Computed values

With HSE06+D3(BJ), we obtain for Se-site Te (Te_Se) in Sn3NbS7Se [P3m1] (on 1 of 4 sublattice sites) a D(E) averaged from about 0.4 eV below to about 0.4 eV above EF of 0.146 states/eV per atom.